{"compound": "La3NiGaS7", "space_group": "P63", "system": "at 300 K", "method": "r²SCAN", "frequency at 50% cumulative lattice thermal conductivity [cm-1]": 34, "frequency at 90% cumulative lattice thermal conductivity [cm-1]": 82}